{"formula": "the gas-phase reaction Ge(SiMe3)4 → Ge(SiMe3)3 + SiMe3", "xc": "PBE0-D3(BJ)", "Ge-Si bond length to the leaving ligand in the reactant [angstrom]": 2.376, "total Wiberg-Mayer bond order to the leaving ligand": 0.92, "relaxed stretching force constant of the bond being broken [N/m]": 153, "atoms-in-molecules (AIM) charge on the leaving ligand in the reactant [e]": 0.19, "electronic bond dissociation energy without fragment relaxation [kJ mol⁻¹]": 316}
{"formula": "amorphous SiO2 with 4.1×10¹⁴ OH/cm²", "case": "reaction O-[C6H15Si]* + Hf(NMe2)4 → O-Hf(NMe2)3* + [C6H15Si]NMe2 (Hf(NMe2)4 = tetrakis(dimethylamido)hafnium) at a full inhibitor layer of butyl(dimethylamino)dimethylsilane (bound by SiMe2(nBu)(NMe2) + H* → SiC6H15* + C2H7N; 2.1 per nm²), A = 1.45 nm² per cell", "xc": "optB88-vdW//r²SCAN+rVV10", "remark": "not checked against measurements; one patch of a glass that a learned potential made; the slab has a lower form", "reaction energy from the separated reactants to the adsorbed products [eV]": 0.43}
{"formula": "Ge dangling bond back-bonded to two Ge and one O near the Al2O3/Ge(001) interface", "case": "0.3 Å into the Ge from interface 2, the lower (001) face of Ge against Al2O3, total charge 0, reaction: Ge• + H2 → Ge-H + H", "xc": "r²SCAN+rVV10", "remark": "one path at one site in one model; the released atom ends up bonded, not free; an end point may not be fully relaxed; the path dips below its start; not checked against measurements", "initial-state energy relative to the isolated neutral dangling bond and gas-phase H2 [eV]": 0.20}
{"formula": "an N dangling bond (backed by two Si) with Se in place of the N near the interface of nitrided SiO2 on Si(001)", "case": "2.0 Å into the amorphous SiO2 from interface 2", "xc": "HISS", "remark": "one site in one model; shallow levels aren't counted", "charge state stable for all Fermi levels in the Si band gap [e]": 0.00}
{"formula": "rhombohedral LiTaO3", "sg": "No. 161", "case": "structure type LiNbO3, uniaxial strain ⊥ (0001), laterally clamped", "xc": "HSE06 on r²SCAN geometries", "remark": "past the first instability in r2SCAN; on a coarse k-mesh that may miss the band edges", "band gap at the r2SCAN maximum stress [eV]": 5.54}
{"formula": "gaseous IrCl3(OH)⁻", "case": "triplet, anion of: trichloro(hydroxo)iridium", "xc": "B2GP-PLYP-D3(BJ)//ωB97X-D3(BJ)", "remark": "the singlet is spin-contaminated, so the true gap is probably about twice this", "singlet energy relative to the triplet (without ZPE) [eV]": 0.30}
{"formula": "low-density a-InGaZnO4 model with ρ = 5.53 g·cm⁻³", "case": "Zn atom (neighbours O at 1.91, 1.97, 1.97 and 2.07 Å; nearest metal In at 2.93 Å; 2.52 Å from the defect) at interstitial H (charge +1; as a hydroxyl; nearest metals Zn at 2.5 Å, Ga at 2.7 Å, In at 2.8 Å, Zn at 2.9 Å and Zn at 3.0 Å)", "xc": "LAK on r²SCAN geometries", "remark": "such values missed their lab check; a learned potential made the glass", "⁶⁷Zn NQCC (C_Q) [MHz]": 22.6, "EFG asymmetry parameter η": 0.43}
{"formula": "reaction Ti(N(CH3)2)2Cl* → Ti(N(CH3)2)2* + Cl* on Al-terminated Al3Ti(110)", "xc": "optB88-vdW//rev-vdW-DF2", "remark": "this method puts whole depositions too far uphill", "reaction energy at infinite separation of the adsorbed species [eV]": 0.45}
{"formula": "gas-phase DEA channel SnH3(CH=CH2) + e⁻ → C2H3⁻ + SnH3", "xc": "ωB97M-V//ωB97X-D3(BJ)", "remark": "not checked against measurements", "0 K thermochemical threshold energy [eV]": 2.52}
{"formula": "In-Ga-Zn oxide (amorphous, 2:3:1 metal atomic ratio)", "case": "Ga atom (bonded to 4 O; 3.82 Å from the defect) at an O vacancy holding one H (charge -1; as H on metal; the missing O was bonded to 2 In and 1 Ga; nearest metals Ga at 1.8 Å, In at 2.2 Å, In at 2.2 Å, Ga at 3.4 Å and In at 3.5 Å)", "xc": "r2SCAN meta-GGA", "remark": "not checked against measurements; a learned potential made the glass; it may ionize in a larger cell; metals trap two of the electrons, and in HSE06 such forms are almost never as stable as charge +1; includes a lasting rearrangement of the glass; without the cell's charged background, about 0.2 eV higher per unit of positive charge; with the core hole its sign may differ", "Ga 1s XPS binding energy shift (initial-state approximation) referenced to the mean of all Ga sites in the defect-free film [eV]": -0.19, "initial-state chemical shift of the Ga 1s XPS binding energy from the same atom's defect-free value [eV]": 0.12}
{"formula": "isolated Re atom on a suspended pristine 1T-ZrS2 monolayer", "xc": "RPBE on r²SCAN+rVV10 geometries", "remark": "not checked against measurements", "through-plane migration barrier across the sheet from the landing site [eV]": 1.51}
{"formula": "Si0.5Ge0.5(100)-(2×1), with one H on each dimer atom", "case": "reaction Si-H* + Ti(OiPr)4 → Si-Ti(OiPr)3* + iPrOH (ligand exchange on a hydrogen-ended surface), 1.22 nm² cell", "xc": "rev-vdW-DF2//r²SCAN+rVV10", "remark": "not checked against measurements; crowded by its periodic images; one random arrangement of the alloy", "transition-state energy relative to the adsorbed state [eV]": 1.13, "E_TS − E(separated reactants) [eV]": 0.37, "ΔE‡_rev (adsorbed products) [eV]": 0.37}
{"formula": "individual Ir ad-atom on Ir(111) whose topmost layer has one in four atoms replaced by Cu", "xc": "transition-state theory on PBEsol with r²SCAN+rVV10's prefactor", "remark": "not checked against measurements; the added element's arrangement is assumed; the prefactor is assumed, and may be tenfold off", "adatom-surface atom exchange rate per path at 25 °C [s⁻¹]": 2.9e-14, "adatom-surface atom exchange rate per path at 100 °C [s⁻¹]": 4.9e-09, "adatom-surface atom exchange rate per path at 250 °C [s⁻¹]": 0.0044, "adatom-surface atom exchange rate per path at 400 °C [s⁻¹]": 8.8}
{"formula": "In-Ga-Zn oxide (amorphous, 1:1:2 metal atomic ratio)", "case": "O atom (neighbours Ga at 1.86 Å (which has 4 O), Zn at 2.09 Å (3 O), In at 2.12 Å (6 O), Zn at 2.13 Å (4 O); 3.5 Å from the defect) at an O vacancy (charge 0; the missing O was bonded to 3 In and 1 Zn; nearest metals In at 1.8 Å, Zn at 1.8 Å, In at 2.2 Å, In at 2.9 Å and Zn at 3.7 Å), broadening width 1 eV, energies corrected to reproduce the experimental peak in ZnO", "xc": "r²SCAN with a full core hole", "remark": "such values missed their lab check; a learned potential made the glass", "oxygen K-edge XAS onset (0.25 Mb cross-section threshold) [eV]": 532.62, "intensity-weighted mean energy of the O K-edge absorption (528–548 eV) [eV]": 538.34, "E_peak (O K-edge XAS, peak 1 of 2) [eV]": 534.4, "O K-edge absorption peak energy (2nd of 2 peaks) [eV]": 536.1}
{"formula": "WSi2", "sg": "I4/mmm", "case": "free-standing 1.65 nm diameter [110] nanowire, 72 atoms per repeat, as W24Si48, 300 K, current along the wire", "xc": "r2SCAN meta-GGA", "remark": "not checked against measurements; magnetic here, unlike the bulk, perhaps spuriously; functionals differ widely on its moments; its moments gain little, and may vanish with more k-points; the k-mesh may miscount a channel", "ballistic conductance for a Fermi level shift of -0.2 eV [G₀]": 6.29, "ballistic conductance for a Fermi level shift of -0.1 eV [G₀]": 4.75, "ballistic conductance for a Fermi level shift of +0.1 eV [G₀]": 4.89, "ballistic conductance for a Fermi level shift of +0.2 eV [G₀]": 5.67}
{"formula": "AlSb", "sg": "F-43m", "case": "Cd on Al's site at the intrinsic stacking fault on (111), charge -1", "xc": "r²SCAN (VASP)", "Q_Bader(Cd), site nearest the fault plane [e]": 0.3, "minimum Cd–Sb separation for the site nearest the fault plane [angstrom]": 2.782, "off-site shift Δr(Cd) at the site closest to the fault [angstrom]": 0.01, "Bader charge on Cd in the bulk-like region far from the fault [e]": 0.3, "distance from Cd to its nearest Sb neighbor in the bulk-like region far from the fault [angstrom]": 2.773, "off-site shift Δr(Cd) at a site remote from the fault [angstrom]": 0.01}
{"formula": "In-Ga-Zn oxide (amorphous, 1:3:2 metal atomic ratio)", "case": "In atom (neighbours O at 2.13, 2.16, 2.17 and 2.37 Å; nearest metal Ga at 3.19 Å; 2.07 Å from the defect) with the most spin in its sphere at an O vacancy (charge +1; the missing O was bonded to 1 In and 2 Ga; nearest metals In at 2.1 Å, Ga at 2.1 Å, Ga at 2.8 Å, Ga at 3.2 Å and Ga at 3.3 Å)", "xc": "LAK on r²SCAN geometries", "remark": "a learned potential made the glass; it may ionize in a larger cell; this form is never the stable one in HSE06", "integrated s spin density within the atom's PAW sphere [electrons]": 0.159, "l = 1 projected spin population in the atom's PAW augmentation sphere [electrons]": 0.048, "d spin density integrated over the atom's PAW sphere [electrons]": -0.001}
{"formula": "bare Ru(0001)", "case": "reaction Hf(OtBu)4 → C16H35HfO4* + H* (by C-H scission; Hf(OtBu)4 = tetrakis(tert-butoxo)hafnium) at a full inhibitor layer of 3-hexyne (bound by hexyne → C6H9* + ½ H2; 3.2 per nm²), less one molecule per cell,, 1.57 nm² cell", "xc": "optB88-vdW//r²SCAN+rVV10", "remark": "not checked against measurements", "energy of the transition state with respect to the separated reactants [eV]": 0.59, "ΔE‡ (from the adsorbed state) [eV]": 1.71, "ΔE_TS, inhibited minus uninhibited surface, each at its best site [eV]": 2.31, "reaction energy from the separated reactants to the adsorbed products [eV]": -0.17}
{"formula": "monoclinic HfO2", "sg": "P21/c", "case": "In on Hf's site next to a vacancy of O, charge +2, spin 1/2, on the O site with 3 Hf at a mean 2.08 Å, about C1 symmetry, nucleus: Hf with 7 O at 2.03 to 2.23 Å, 2.19 Å from the atom with the most spin", "xc": "HSE06 hybrid DFT", "remark": "the isotropic part lacks core polarization", "isotropic hyperfine coupling constant of ¹⁷⁷Hf [MHz]": -13.5, "dipolar ¹⁷⁷Hf hyperfine coupling constant T (A∥ = a_iso + 2T) [MHz]": 0.32}
{"formula": "Mo5Si3", "sg": "I4/mcm", "case": "interstitial N", "xc": "r2SCAN meta-GGA", "remark": "not checked against measurements", "formation energy relative to the most stable N site in the extreme Mo-rich limit, where a native defect has zero formation energy [eV]": 0.31, "formation energy relative to the most stable N site in the extreme Si-rich limit, where a native defect has zero formation energy [eV]": 0.21, "relative formation energy of N (most stable site = 0) at chemical potentials midway between the two limits [eV]": 0.00}
{"formula": "surface reaction SiI3N(C(CH3)(NCH(CH3)2))(CH(CH3)2)(ads) → iPr-amd(ads) + SiI3(ads) on CoSi2(111) with Si termination", "case": "iPr-amd: N,N'-diisopropylacetamidinate", "xc": "rev-vdW-DF2", "remark": "not checked against measurements; a lower, chelated state may have been missed", "reaction energy at infinite separation of the adsorbed species [eV]": -1.99}
{"formula": "*CH3OH decomposition to *CH3 + *OH over the Ni/Si-terminated (010) facet of NiSi (lattice constants b < a < c)", "xc": "rev-vdW-DF2", "remark": "this method missed its lab check", "activation barrier relative to the adsorbed reactant [eV]": 1.09, "transition-state energy referenced to the vapour-phase reactant [eV]": 0.23}
{"formula": "the gas-phase dissociation GeF3I⁻ → GeF3 + I⁻", "xc": "ωB97M-V//ωB97X-D3(BJ)", "remark": "not checked against measurements", "D(0 K) [eV]": 1.82}
{"formula": "gaseous CO2", "case": "10 Pa in 100 Pa of N2", "xc": "unimolecular rate theory on PBE0-D3(BJ)", "remark": "the same calculation in ωB97M-V missed its lab check on main-group rates; the fastest channel needs a change of spin, so may be far slower", "log10 of the upper-bound overall first-order rate of one-step unimolecular decomposition in s⁻¹ at 100 °C": -66.7, "log10 of the upper-bound overall first-order rate of one-step unimolecular decomposition in s⁻¹ at 200 °C": -50.4, "log10 of the upper-bound overall first-order rate of one-step unimolecular decomposition in s⁻¹ at 300 °C": -39.8, "log10 of the upper-bound overall first-order rate of one-step unimolecular decomposition in s⁻¹ at 400 °C": -32.4}
{"formula": "first transition state in the aqueous oxidation of the Si-H bond of Si(SiH3)(CH3)(OH)-H (a cluster model of silicon with carbon) by peracetic acid", "case": "3 further explicit waters, etchant at 1 mol/L, multistep oxidation; at this point: Si-O forms", "xc": "ωB97M-V/SMD//B3LYP-D4", "Si-H Wiberg bond order (bond to the leaving group)": 0.85, "central Si atomic charge (IAO) [e]": 1.06, "leaving H atom charge (IAO) [e]": -0.23, "bond order (Wiberg) of the nascent Si–O bond": 0.14}
{"formula": "F atom loss on electron ionization of gaseous CoH2F leaving a rearranged CoH2⁺ cation and 2 free electrons", "xc": "PBE0-D3(BJ)//ωB97X-D3(BJ)", "remark": "not checked against measurements; a ground state's spin is unsure; a species has a lower, rearranged form", "0 K thermochemical threshold energy [eV]": 10.42}
{"formula": "amorphous-phase Y2O3", "case": "one H2O molecule, guest in the most stable position of one cell, its centre 2.45 Å from the nearest atom of the empty glass, nearest guest–host pair H–O at 1.54 Å", "xc": "rev-vdW-DF2 on r²SCAN+rVV10 geometries", "remark": "not checked against measurements; a learned potential made the glass; for the intact gas, which may also react with the glass", "incorporation energy relative to the isolated gas species (negative if bound) [eV]": -1.05}
{"formula": "decomposition of chemisorbed or physisorbed CH3CH to surface-bound CH2CH and H on Al/Ir-terminated IrAl(110)", "xc": "rev-vdW-DF2", "remark": "this method missed its lab check", "activation barrier relative to the adsorbed reactant [eV]": 0.55}
{"formula": "α-phase Al2O3(0001) surface after hydroxylation, with an areal density of bridging OH of 15.3 nm⁻²", "case": "reaction O-H* + O-AlMe(OiPr)* → (O)2Al(OiPr)* + CH4 (later ligand exchange; following O-H* + AlMe2(OiPr) → O-AlMe(OiPr)* + CH4; the grafted Al is bonded to one O and one OH of the surface), A = 1.37 nm² per surface cell", "xc": "ωB97M-V//r²SCAN+rVV10", "remark": "not checked against measurements", "reaction energy including product desorption [eV]": -0.50, "ΔE_r to the adsorbed product state, prior to desorption [eV]": -0.72, "energy required to desorb the gaseous product [eV]": 0.23}
{"formula": "bare Mo(110)", "case": "reaction [C2H5O]* + Hf(NMe2)4 → NMe2* + [C2H5O]Hf(NMe2)3 (Hf(NMe2)4 = tetrakis(dimethylamido)hafnium) at a full inhibitor layer of ethanol (bound by EtOH → C2H5O* + ½ H2; 5.9 per nm²), 1.54 nm² cell, gas at 10 Pa", "xc": "transition-state theory on r²SCAN+rVV10", "remark": "not checked against measurements; an unconfirmed saddle; the separated products may be too high; with estimated vibrations", "log10 of the net rate per site in s⁻¹ at 150 °C, ignoring competing reactions": -22.5, "log10 of the net rate per site in s⁻¹ at 250 °C, ignoring competing reactions": -19.4, "log10 of the net rate per site in s⁻¹ at 350 °C, ignoring competing reactions": -17.2}
{"formula": "In-Ga-Zn oxide (amorphous, 1:2:1 metal atomic ratio)", "case": "In atom (neighbours O at 2.10, 2.12, 2.16, 2.19, 2.20 and 2.23 Å; nearest metal Ga at 2.92 Å; 4.33 Å from the defect) at an O vacancy (charge +1; the missing O was bonded to 1 In and 2 Ga; nearest metals In at 1.7 Å, Ga at 2.0 Å, Ga at 2.0 Å, Ga at 3.6 Å and Ga at 3.8 Å)", "xc": "r2SCAN meta-GGA", "remark": "not checked against measurements; a learned potential made the glass; this method's Ga and In couplings were 30 to 70% too small in two measured radicals; the isotropic part lacks core polarization; this form is never the stable one in HSE06", "a_iso(¹¹⁵In) [MHz]": 58.3, "¹¹⁵In HFCC (smallest-magnitude principal component) [MHz]": 57.9, "A_mid(¹¹⁵In) (hyperfine principal value of intermediate magnitude) [MHz]": 58.3, "¹¹⁵In A-tensor principal value (largest by absolute value) [MHz]": 58.8}
{"formula": "bond cleavage in C2H6* yielding C2H5* and H* on the Mo/N-terminated (001) facet of β-phase Mo2N", "xc": "harmonic transition-state theory on RPBE//rev-vdW-DF2", "remark": "the reactant is unbound in this method, so this means little", "log₁₀ of the forward rate constant k_f (s⁻¹) at 200 °C": 3.2, "log₁₀ of the forward rate constant k_f (s⁻¹) at 300 °C": 4.7, "log₁₀ of the forward rate constant k_f (s⁻¹) at 400 °C": 5.8}